HSE06 ΔSCF on r2SCAN+rVV10 geometries gives a surface O atom (bonded to H and 2 Hf; 0.3 Å below the adsorbate-free surface's top heavy atom) beside the adsorbed product of the step O-H* + SiMe3(NMe2) → O-SiMe3* + HNMe2 on hydroxylated (-111) face of monoclinic-phase HfO$_2$ bearing 2.3 terminal and 2.3 bridging OH groups per square nanometer (surface coverage 0.76 nm⁻²) (remark: its lab check passed, but had no case like this; the product may have lower forms) a core-level O 1s binding energy (from the vacuum level of the adsorbate-free surface, calibrated to one measured line) of 536.28 eV and a core-level O 1s binding-energy shift (relative to the substrate's own line) of 1.08 eV. ωB97X-D3(BJ) predicts that the gas-phase reaction Hf(CH3)2Cp2 + SiF(OH)(OSiH3)2 → Hf(OSiF(OSiH3)2)(CH3)Cp2 + CH4 (second reactant: a molecular model of a silanol beside a fluoride; surface modeled: silica) has an activation entropy at 298 K and 1 bar (from separated reactants, singlet path) of -242.7 J/(mol K) and a zero-point contribution to the activation enthalpy (from separated reactants, singlet path) of 6.2 kJ/mol. DFT (PBEsol) predicts that Sn-doped wurtzite Zn$_{0.67}$Mg$_{0.33}$O with Sn on 2.08% of cation sites and charge-compensating vacancies on 2.08% of cation sites (zero external stress, single Zn$_{30}$Mg$_{16}$SnO$_{48}$ SQS cell, concerted ferroelectric switching via layered hexagonal geometry) (remark: the same calculation in r2SCAN+rVV10 missed its lab check; real films switch at far lower fields) has an intrinsic coercive field from the path's steepest slope (forward) of 5.8 MV/cm and an intrinsic coercive field from the path's steepest slope (backward) of 7.1 MV/cm. DFT (PBEsol) gives Si_W-V_W pair in W$_5$Si$_3$ (space group I4/mcm) (remark: the same calculation in r2SCAN missed its lab check on diffusion in compounds; a lower path may exist) a migration barrier (in the basal plane) of 3.84 eV, an activation energy of diffusion, formation plus migration (in the basal plane, stoichiometric crystal at 300 °C) of 6.38 eV, a migration barrier counted from the lowest metastable state on its path (in the basal plane) of 3.67 eV, a migration barrier (along c) of 2.95 eV, an activation energy of diffusion, formation plus migration (along c, stoichiometric crystal at 300 °C) of 5.49 eV and a migration barrier counted from the lowest metastable state on its path (along c) of 2.77 eV. DFT (PBEsol) predicts that Hf$_{0.5}$Zr$_{0.5}$O$_2$ with the monoclinic P21/c structure, Ga acceptors on 6.25% of the cation sublattice, O-site vacancies (1.56%) providing charge compensation (polar-phase (111) in-plane lattice, ε$_∥$ = +3%, this phase in its lowest-energy epitaxial orientation, single quasirandom Hf$_{15}$Zr$_{15}$Ga$_2$O$_{63}$ supercell) (remark: not checked against measurements) has a shortest edge of the pseudocubic cell of 4.969 Å, a middle edge of the pseudocubic cell of 5.141 Å and a longest edge of the pseudocubic cell of 5.305 Å. scalar-relativistic r2SCAN predicts that a neutral Ti atom interacting with a neutral Zr atom in vacuum (lowest-energy electronic solution found) has a highest occupied orbital energy (2 Å apart) of -3.33 eV. CCSD(T)//ωB97X-D3(BJ) gives the vapor-phase conversion of InCl$_3$ and Si$_2$H$_6$ into InHCl$_2$ and SiH$_3$SiH$_2$Cl by exchange of ligands (remark: not checked against measurements; its basis overbinds saddles with such heavy atoms, so the barrier is probably too low) an activation enthalpy at 298 K (from separated reactants, singlet path) of 68.1 kJ/mol. harmonic transition-state theory on rev-vdW-DF2 gives CHNH* → CH* + NH* on Si-terminated RhSi(011) (MnP-type, b < a < c) (remark: this method missed its lab check on barriers) a log10 of the forward rate constant in s⁻¹ (200 °C) of -5.4, a log10 of the forward rate constant in s⁻¹ (300 °C) of -2.2, a log10 of the forward rate constant in s⁻¹ (400 °C) of 0.1 and a log10 of the backward rate constant in s⁻¹ (300 °C, per site at unit coverages) of 8.6. HSE06 on r2SCAN geometries predicts that an O atom (bonded to 1 In and 2 Ga; 3.79 Å from the defect) at interstitial H (charge -1; as a hydroxyl; nearest metals Ga at 2.5 Å, In at 2.7 Å, Ga at 2.8 Å, In at 3.1 Å and Ga at 3.3 Å) in amorphous In-Ga-O with In:Ga = 1:1 (remark: such values missed their lab check; a learned potential made the glass; it may ionize in a larger cell; metals trap two of the electrons, and in HSE06 such forms are almost never as stable as charge +1; includes a lasting rearrangement of the glass) has a quadrupole coupling C_Q of ¹⁷O of 4.43 MHz. PBEsol ΔSCF on r2SCAN+rVV10 geometries predicts that a Zr atom (bonded to 2 Cl and 10 C) of gaseous dichlorobis(cyclopentadienyl)zirconium (ZrCp2Cl2) (in the isolated-molecule limit) (remark: its lab check passed, but lacked some of these elements; its calibration, in a metal, may not carry over; less sure for a transition metal in a compound) has a core-level Zr 3d5/2 binding energy (from the vacuum level, calibrated to one measured line) of 186.90 eV. scalar-relativistic r2SCAN predicts that a neutral N atom interacting with a neutral Pd atom in vacuum (lowest-energy electronic solution found) has a highest occupied orbital energy (0.15 Å apart) of -5.69 eV, a highest occupied orbital energy (0.2 Å apart) of -5.19 eV, a highest occupied orbital energy (0.25 Å apart) of -5.26 eV, a highest occupied orbital energy (0.3 Å apart) of -5.41 eV, a highest occupied orbital energy (0.35 Å apart) of -5.35 eV and a highest occupied orbital energy (0.4 Å apart) of -5.21 eV. DFT (r2SCAN) predicts that an In atom (with a share of the trapped electrons; neighbours O at 2.07, 2.09 and 2.21 Å; nearest metal Zn at 2.63 Å; 1.83 Å from the defect) at an O vacancy holding one H (charge -1; as H on metal; the missing O was bonded to 2 In, 1 Ga and 1 Zn; nearest metals Zn at 1.8 Å, In at 1.8 Å, Ga at 1.9 Å, In at 2.7 Å and Ga at 3.3 Å) in a-InGaZnO$_4$ (cooling rate 270 K/ps) (remark: such values missed their lab check, which had only other elements; a learned potential made the glass; it may ionize in a larger cell; metals trap two of the electrons, and in HSE06 such forms are almost never as stable as charge +1; includes a lasting rearrangement of the glass) has a quadrupole coupling C_Q of ¹¹⁵In of -343 MHz and a field-gradient asymmetry η of 0.60. DFT (r2SCAN) gives an O atom (of a hydroxyl; neighbours Zn at 2.02 Å (which has 4 O), Zn at 2.09 Å (4 O), In at 2.27 Å (5 O); H at 0.982 Å; 0.98 Å from the defect) at an O vacancy holding two H (charge +2; as one H on metal and a hydroxyl; the missing O was bonded to 1 In and 3 Zn; nearest metals Zn at 1.9 Å, Zn at 2.0 Å, Zn at 2.4 Å, In at 2.6 Å and Ga at 3.1 Å) in amorphous 1:1:4 indium-gallium-zinc oxide (remark: such values missed their lab check; a learned potential made the glass) a quadrupole coupling C_Q of ¹⁷O of -5.43 MHz and a field-gradient asymmetry η of 0.11. PBEsol ΔSCF on r2SCAN+rVV10 geometries predicts that a C atom (bonded to H, 2 C and Ru, and to Ir of the surface) of intact adsorbed RuCp2 on 0.25 ML O(fcc)/Ir(111)-(2×2) (surface coverage 0.98 nm⁻²) (remark: its lab check passed, but had no case like this; partly dissociated, with a bond stretched by over 18%) has a core-level C 1s binding energy (from the Fermi level, calibrated to one measured line) of 285.13 eV. r2SCAN-D4/SMD//B3LYP-D4 with 12 explicit outer waters predicts that the aqueous equilibrium [CeF6]²⁻ + F⁻ ⇌ [CeF7]³⁻ (remark: the same calculation in ωB97M-V/SMD missed its lab check; the method's mean absolute error on like measurements is 1.9 log units) has a log10 of the binding constant at 25 °C of 0.6. HSE06 ΔSCF on r2SCAN geometries predicts that an O atom (neighbours Zn at 1.89 Å (which has 4 O), Zn at 1.94 Å (4 O), In at 2.02 Å (6 O); 3.25 Å from the defect) at an O vacancy holding one H (charge -1; as H on metal; the missing O was bonded to 2 In and 1 Ga; nearest metals Ga at 1.7 Å, In at 2.1 Å, Zn at 2.7 Å, In at 3.4 Å and Zn at 3.5 Å) in amorphous In-Ga-Zn oxide (In:Ga:Zn = 4:2:3) (remark: not checked against measurements; a learned potential made the glass; it may ionize in a larger cell; metals trap two of the electrons, and in HSE06 such forms are almost never as stable as charge +1; includes a lasting rearrangement of the glass; without the cell's charged background, about 0.2 eV higher per unit of positive charge) has a core-level O 1s binding-energy shift (relative to its element's mean in the defect-free film) of -1.31 eV.